## Ba3Mg2ZnCu6 [C2/m]
r²SCAN results
volume: 24.0 Å³ per atom

## ZrHf$_3$O$_8$ [P1]
HSE06 results
remark: doubtful: it includes the strain energy of another functional's geometry
energy of mixing from HfO2 and ZrO2 in the P21/c structure: 0.648 meV/atom

## Zn$_3$AuIr$_2$ [Cmmm]
LDA results
density of states within about 0.2 eV of the Fermi level: 0.194 states/eV per atom

## ZnCuY$_2$As$_2$O$_2$ [P-4m2], biaxially strained by +0.8% in the (110) plane
r²SCAN results
remark: without LO-TO splitting
top optical phonon: 538 cm⁻¹

## VWSi$_2$ [P-6m2]
HSE06 results
calculated band gap: 0.00 eV

## GaIn$_3$Se$_4$ [R3m], biaxially strained by +3% in the (0001) plane
HISS results
calculated band gap: 0.82 eV

## BiYMg$_2$O$_6$ [R3]
PET-OMat-S (machine-learned potential) results
shear modulus (Hill average): 65.49 GPa
Young's modulus (Hill average): 166.8 GPa
elastic constant C11: 224.7 GPa
elastic constant C12: 94.57 GPa
elastic constant C13: 73.15 GPa
elastic constant C33: 185.2 GPa

## AlBiO$_3$ [P4mm], pressure: 10 GPa
r2SCAN+SOC results
volume: 10.4 Å³ per atom

## Ba4P2ClBr [P2/m]
r²SCAN results
mean distance from the Ba site to its 6 nearest neighbours: 3.329 Å

## L12 Pd$_3$Au [Pm-3m]
PBEsol+DMFT results
calculated band gap: 0.00 eV

## Mg$_6$SeTe$_5$ [R3], biaxially strained by +2% in the (10-10) plane
PET-OMat-S (machine-learned potential) results
energy relative to the unstrained cell: 4.786 meV/atom
mean in-plane stress, positive in tension: 1.142 GPa

## Al$_4$InPAs$_4$ [R3m], -1.5% [0001] uniaxial strain
r²SCAN results
mean transverse strain: 0.320 %